Simulation summary

- (100)-oriented Ru2SnU2 surface in P4/mbm, t_film = 3.7 Å: r2SCAN density of states N(E) averaged over approximately EF ± 0.2 eV 2.456 states/eV per atom
- Ba2SrZn, (110) slab, ~8 Å thick: optB88-vdW density of states N(E) averaged over approximately EF ± 0.2 eV 1.089 states/eV per atom
- (10-11)-oriented AgAu3Sn3 surface in R-3, t_film = 12.9 Å: r2SCAN density of states N(E) averaged over approximately EF ± 0.2 eV 0.421 states/eV per atom
- (010)-oriented Se3SrZr surface in Pnma, t_film = 5.9 Å: vdW-DF-cx electron affinity χ 4.27 eV
- IrPd5 in P-6m2, zinc-on-palladium substitution (Zn_Pd) (site 2 of 3), 1-in-45 replacement: PBEsol density of states N(E) averaged over approximately EF ± 0.4 eV 1.642 states/eV per atom
- (110)-oriented AuPt3Zn4 surface in P4/mmm, t_film = 6.0 Å: HISS workfunction 4.72 eV
- (10-10)-oriented beta-Ca3N2 surface, t_film = 3.5 Å: HSE06 theoretical Eg (direct) 1.036 eV [measured: bulk Ca3N2 (α, anti-bixbyite, Ia-3): band gap 1.55 eV]
- (110)-oriented FeGe4La2 surface in Amm2, t_film = 7.6 Å: r2SCAN density of states N(E) averaged over approximately EF ± 0.2 eV 0.340 states/eV per atom, spin polarization near EF -9.34 %, maximum spin magnetic moment on a single atom 2.792 Bohr magnetons
- As4AuBa2Cu3 in C222, phosphorus-on-arsenic substitution (P_As) (site 1 of 3), 1-in-12 replacement: r2SCAN energy of substitution 0.12 eV
- O8SiW3 in Immm: r2SCAN density of states N(E) averaged over approximately EF ± 0.4 eV 0.294 states/eV per atom
- PdPt5Se12 in C2/m, neutral platinum vacancy (V_Pt) (site 2 of 3), supercell size: 36 atoms: LDA density of states N(E) averaged over approximately EF ± 0.4 eV 0.252 states/eV per atom
- NTaW in P3m1, neutral tantalum vacancy (V_Ta), supercell size: 27 atoms: PBEsol density of states N(E) averaged over approximately EF ± 0.4 eV 0.450 states/eV per atom
- (010)-oriented Au2PRbSe4 surface in I222, t_film = 8.0 Å: PBEsol specific surface energy 0.11 J/m^2
- CrCs3F6 in Fm-3m: HSE06 maximum spin magnetic moment on a single atom 2.587 Bohr magnetons
- Al3In2RhY3 in P-62m: r2SCAN lattice parameter a 7.173 Å, c 4.406 Å, ρ 5.753 g/cm³, average nearest-neighbor distance 2.800 Å, shortest nearest-neighbor distance 2.713 Å
- BaPtTeO6 in P312, (11-20) surface, 5.3 Å film: HSE06 average nearest-neighbor distance 1.907 Å, geometric slab thickness excluding atomic radii 4.829 Å, shortest nearest-neighbor distance 1.782 Å
- As2Si, neutral silicon vacancy (V_Si) (site 2 of 2) in a sheet, supercell size: 48 atoms: vdW-DF3-opt1 ionisation energy 5.47 eV
- Hf5TiZr2O2 in I4/mmm: TM (remark: doubtful: it includes the strain energy of another functional's geometry) enthalpy of formation -1.11 eV per atom
- (100)-oriented Pt3Rh surface in I4/mmm, t_film = 5.8 Å: PBEsol (remark: doubtful) density of states N(E) averaged over approximately EF ± 0.2 eV 1.873 states/eV per atom
- In2GaB7N10 in P1: PET-OMat-S (machine-learned potential) transverse sound velocity vt of the polycrystalline aggregate 5.633 km/s, Debye temperature (elastic) 928.8 K
- Hf2S3Se3V in Cm, freestanding sheet, 2-layer-thick film: HSE06+D3(BJ) total magnetic moment per atom 0.11 μB/atom
- Au6MgZr in C2/m, titanium-on-zirconium substitution (Ti_Zr), 1-in-4 replacement: r2SCAN+SOC (remark: doubtful: it includes the strain energy of another functional's geometry) energy of substitution 0.73 eV
- F6Na2Zr in P-31m, neutral zirconium antisite on the sodium site (Zr_Na), supercell size: 27 atoms: LDA net magnetic moment of the simulation cell (spin only) 3 Bohr magnetons, maximum spin magnetic moment on a single atom 0.993 Bohr magnetons
- ScZr4N5 in I4/m, (110) surface, 20.3 Å film: TASK theoretical bandgap energy 0.00 eV
- O6Os2Sr in P-31m: r2SCAN+D3(BJ) enthalpy of formation -1.60 eV per atom
- RbBS3 in P21/c, (001) surface, 5.6 Å film: WC electron affinity χ 2.34 eV
- (110)-oriented Ag3Cu2 surface in P4mm, t_film = 8.1 Å: PBEsol (remark: doubtful) density of states N(E) averaged over approximately EF ± 0.2 eV 0.330 states/eV per atom
- InLaMgZn2 in I-4m2, germanium-on-indium substitution (Ge_In), 1-in-5 replacement: PBEsol density of states N(E) averaged over approximately EF ± 0.4 eV 0.509 states/eV per atom
- Ir3Rh in P4/mmm, neutral Ir-on-Rh antisite, 32-atom cell, Ir-rich: SevenNet-0 (machine-learned potential) defect formation enthalpy ΔHf -0.13 eV
- Mo2S3Te in C2/m, neutral Mo-on-Te antisite, 24-atom cell: r2SCAN+rVV10 mean outward displacement of first-shell atoms from the defect site -0.056 Å, maximum atomic displacement in the host lattice 0.089 Å
- (110)-oriented AgBaS2ScSe surface in Cmcm, t_film = 3.8 Å: vdW-DF-C09 (remark: doubtful: it includes the strain energy of another functional's geometry) specific surface energy 0.88 J/m^2
- (001)-oriented MoTa6 surface in I4/mmm, t_film = 11.5 Å: r2SCAN specific surface energy 2.80 J/m^2